Computed values

gaseous ZnF2, name: zinc difluoride / binary-encounter-Bethe (BEB) theory on G0W0 levels//ωB97X-D3(BJ) (remark: not checked against measurements) / total EI cross section (200 eV): 5.14 Å² / total EI cross section (500 eV): 3.67 Å² / total EI cross section (1000 eV): 2.45 Å²
gaseous B(O)H, name: hydridooxoboron / binary-encounter-Bethe (BEB) theory on G0W0 levels//ωB97X-D3(BJ) (remark: not checked against measurements) / total EI cross section (200 eV): 2.92 Å² / total EI cross section (500 eV): 1.79 Å² / total EI cross section (1000 eV): 1.11 Å²
gaseous NbOCl3, name: trichlorooxoniobium / binary-encounter-Bethe (BEB) theory on G0W0 levels//ωB97X-D3(BJ) (remark: not checked against measurements) / total EI cross section (200 eV): 11.8 Å² / total EI cross section (500 eV): 6.95 Å² / total EI cross section (1000 eV): 4.22 Å²
gaseous SiF3(OSiH3), name: trifluoro(siloxy)silane / binary-encounter-Bethe (BEB) theory on G0W0 levels//ωB97X-D3(BJ) (remark: not checked against measurements) / total EI cross section (200 eV): 9.16 Å² / total EI cross section (500 eV): 5.79 Å² / total EI cross section (1000 eV): 3.62 Å²